DFT results

| Crystal | Space group | Functional | Energy of mixing from VPdNi4 and VAuNi4 in the F-43m structure [meV/atom] |
|---|---|---|---|
| tetragonal V2PdAuNi8 | P-4m2 | PBEsol | -4.115 |
| V4PdAu3Ni16 | P-43m | PBEsol | -3.140 |